First-principles data

AMSET without the carriers' screening of phonons (r2SCAN's bands fitted to HSE06's, with spin-orbit coupling) run on HgCdIn4Se8 [F-43m], temperature: 600, bands: hse06, carriers: holes, doping: 19 finished: AMSET thermopower at 600 K for 10¹⁹ cm⁻³ hole doping = 526 μV K⁻¹, maximum p-type power factor at 600 K from AMSET = 7.8 μW/(cm K²), peak thermoelectric power factor (PF) for holes along the most favorable axis calculated with AMSET at 600 K = 7.8 μW/(cm K²), ratio of the maximum p-type power factor along the best axis to the worst-axis power factor at the same carrier concentration (AMSET, 600 K) = 1.0, dimensionless figure of merit at 600 K, optimized over hole concentration, for an assumed phonon thermal conductivity = 0.42
AMSET without the carriers' screening of phonons (r2SCAN's bands fitted to HSE06's, with spin-orbit coupling) run on TlCu2TaTe4 [C2], temperature: 600, bands: hse06, carriers: holes, doping: 19 finished: AMSET thermopower at 600 K for 10¹⁹ cm⁻³ hole doping = 417 μV K⁻¹, maximum p-type power factor at 600 K from AMSET = 4.9 μW/(cm K²), peak thermoelectric power factor (PF) for holes along the most favorable axis calculated with AMSET at 600 K = 6.4 μW/(cm K²), ratio of the maximum p-type power factor along the best axis to the worst-axis power factor at the same carrier concentration (AMSET, 600 K) = 2.2, dimensionless figure of merit at 600 K, optimized over hole concentration, for an assumed phonon thermal conductivity = 0.24
AMSET without the carriers' screening of phonons (r2SCAN's bands fitted to HSE06's, with spin-orbit coupling) run on Cd2Ni3O8 [C2/m], temperature: 600, bands: hse06, carriers: holes, doping: 19 finished: AMSET thermopower at 600 K for 10¹⁹ cm⁻³ hole doping = 551 μV K⁻¹, maximum p-type power factor at 600 K from AMSET = 7.1 μW/(cm K²), peak thermoelectric power factor (PF) for holes along the most favorable axis calculated with AMSET at 600 K = 11.6 μW/(cm K²), ratio of the maximum p-type power factor along the best axis to the worst-axis power factor at the same carrier concentration (AMSET, 600 K) = 6.8, dimensionless figure of merit at 600 K, optimized over hole concentration, for an assumed phonon thermal conductivity = 0.37
AMSET without the carriers' screening of phonons (r2SCAN's bands fitted to HSE06's, with spin-orbit coupling) run on LiZrPdIn [F-43m], temperature: 600, bands: hse06, carriers: holes, doping: 19 finished: AMSET thermopower at 600 K for 10¹⁹ cm⁻³ hole doping = 520 μV K⁻¹, maximum p-type power factor at 600 K from AMSET = 93.4 μW/(cm K²), peak thermoelectric power factor (PF) for holes along the most favorable axis calculated with AMSET at 600 K = 93.4 μW/(cm K²), ratio of the maximum p-type power factor along the best axis to the worst-axis power factor at the same carrier concentration (AMSET, 600 K) = 1.0, dimensionless figure of merit at 600 K, optimized over hole concentration, for an assumed phonon thermal conductivity = 2.32
AMSET without the carriers' screening of phonons (r2SCAN's bands fitted to HSE06's, with spin-orbit coupling) run on Ba3SnS [Pnma], temperature: 600, bands: hse06, carriers: holes, doping: 19 finished: AMSET thermopower at 600 K for 10¹⁹ cm⁻³ hole doping = 505 μV K⁻¹, maximum p-type power factor at 600 K from AMSET = 2.4 μW/(cm K²), peak thermoelectric power factor (PF) for holes along the most favorable axis calculated with AMSET at 600 K = 3.2 μW/(cm K²), ratio of the maximum p-type power factor along the best axis to the worst-axis power factor at the same carrier concentration (AMSET, 600 K) = 1.9, dimensionless figure of merit at 600 K, optimized over hole concentration, for an assumed phonon thermal conductivity = 0.14
AMSET without the carriers' screening of phonons (r2SCAN's bands fitted to HSE06's, with spin-orbit coupling) run on CuTcO4 [Cmcm], temperature: 600, bands: hse06, carriers: holes, doping: 19 finished: AMSET thermopower at 600 K for 10¹⁹ cm⁻³ hole doping = 530 μV K⁻¹, maximum p-type power factor at 600 K from AMSET = 6.5 μW/(cm K²), peak thermoelectric power factor (PF) for holes along the most favorable axis calculated with AMSET at 600 K = 13.8 μW/(cm K²), ratio of the maximum p-type power factor along the best axis to the worst-axis power factor at the same carrier concentration (AMSET, 600 K) = 21.4, dimensionless figure of merit at 600 K, optimized over hole concentration, for an assumed phonon thermal conductivity = 0.33
AMSET without the carriers' screening of phonons (r2SCAN's bands fitted to HSE06's, with spin-orbit coupling) run on kesterite Ag2ZnSnTe4, temperature: 600, bands: hse06, carriers: holes, doping: 19 finished: AMSET thermopower at 600 K for 10¹⁹ cm⁻³ hole doping = 350 μV K⁻¹
AMSET without the carriers' screening of phonons (r2SCAN's bands fitted to HSE06's, with spin-orbit coupling) run on PbI2 [P63/mmc], temperature: 600, bands: hse06, carriers: holes, doping: 19 finished: AMSET thermopower at 600 K for 10¹⁹ cm⁻³ hole doping = 424 μV K⁻¹, maximum p-type power factor at 600 K from AMSET = 5.9 μW/(cm K²), peak thermoelectric power factor (PF) for holes along the most favorable axis calculated with AMSET at 600 K = 6.5 μW/(cm K²), ratio of the maximum p-type power factor along the best axis to the worst-axis power factor at the same carrier concentration (AMSET, 600 K) = 1.3, dimensionless figure of merit at 600 K, optimized over hole concentration, for an assumed phonon thermal conductivity = 0.27